DFT (r2SCAN) predicts that Mg3ZrCd4 (P4/mmm, tetragonal) has a Zr 4d orbital occupancy per atom of 4.0, a zirconium 4d band centre (filled states only, Fermi level at zero) of -1.63 eV, a Cd 4d orbital occupancy per atom of 10 and a cadmium 4d band centre (filled states only, Fermi level at zero) of -9.37 eV. DFT (r2SCAN) predicts that Li3Mg2RhO6 (C2/m, monoclinic) has a hull distance of 12 meV/atom, an energy of cohesion of 4.61 eV atom⁻¹ and a crystallographic density Dx of 4.10 g/cm3. DFT (r2SCAN) gives Rh4IrPt4 (I4/mmm, tetragonal) a bulk modulus of 290 GPa. r2SCAN+rVV10 gives Cs3PaS8 (I-42m, tetragonal) a mean energy of the filled sulfur 3p states measured from the valence band edge of -2.69 eV. DFT (r2SCAN) predicts that Fe3Pd3Pt2 (Cmmm, orthorhombic) has a saturation magnetisation μ_0M_s of 1.22 T and a spin polarization at the Fermi level of -45 %. DFT (r2SCAN) predicts that BaCuN (C2/c, monoclinic) has an elastic constant C44 of 22.7 GPa, an elastic constant C55 of 23.2 GPa, an elastic constant C66 of 25.8 GPa, an elastic constant C15 of 0.9 GPa, an elastic constant C25 of -2.6 GPa and an elastic constant C35 of 1.4 GPa. r2SCAN+rVV10 gives Y4MgS2 (Cmcm, orthorhombic) a g(EF) of 0.62 per eV per atom. DFT (r2SCAN) gives Sc3TeS (P2_1/m, monoclinic) an elastic constant C46 of -1.0 GPa. r2SCAN+rVV10 predicts that Ba3AlBi3 (Cmce) has a density-of-states mass of conduction electrons of 0.52 m_0, a CB effective density of states at 300 K of 9.3e+18 cm⁻³, an energy separation between the two lowest conduction bands of 0.29 eV, a mh of 0.54 m_0, a valence-band density-of-states effective mass of 0.66 m_0 and an effective valence band density of states (300 K) of 1.4e+19 cm⁻³. hybrid DFT (HSE06) predicts that KTcF6 (P312, trigonal) has a computed band gap Eg of 2.03 eV. DFT (r2SCAN) gives Mg2Pd2Zn3 (C2/m) an Im ε_inter at ħω = 0.5 eV of 74, an Im ε_inter at ħω = 0.75 eV of 43, an Im ε_inter at ħω = 1 eV of 27, an Im ε_inter at ħω = 1.25 eV of 21, an Im ε_inter at ħω = 1.5 eV of 15 and an Im ε_inter at ħω = 2 eV of 7.9. r2SCAN+rVV10 shifted to the HSE06 gap gives Sb(CH3)(N3)2 (P-1, triclinic) a long-wavelength index of refraction of 2.03, a high-frequency dielectric constant of 4.10, a refractive index n (λ = 589 nm) of 2.11, a birefringence Δn at long wavelengths of 0.511, a Δn(589 nm) of 0.581 and a νd of 16. DFT (r2SCAN) gives PdRuTe4 (P2_1/c, monoclinic) a g(EF) of 0.72 per eV per atom. DFT (r2SCAN) predicts that L12 TaRh3 has an average net Bader charge per Ta atom of 1.59 e and an average net Bader charge per Rh atom of -0.53 e. DFT (r2SCAN) gives Y3Ir8Zn (R3m, rhombohedral) a lightness (L*) of 87, a CIELAB a* of -1, a CIELAB b* (+ yellow, − blue) of 4 and a CIELAB chroma of 4. DFT (r2SCAN) gives LiAcOTe (P4/nmm, tetragonal) an Ac 6d orbital occupancy per atom of 1.3, a mean energy of the filled actinium 6d states measured from the valence band edge of -2.75 eV, an Ac 5f orbital occupancy per atom of 0.4, a mean energy of the filled actinium 5f states measured from the valence band edge of -2.22 eV, an O 2p orbital occupancy per atom of 4.6 and a mean energy of the filled oxygen 2p states measured from the valence band edge of -2.61 eV.